Within SCAN, B2 TiRu (under +6.75% shear between [110] and [001]) is found to have a 589 nm reflectivity of 59.27 %, an index of refraction n for 589 nm light of 5.598, an extinction coefficient k at 589 nm of 3.382, an index of refraction n for 193 nm light of 0.890 and an extinction coefficient k at 193 nm of 2.930.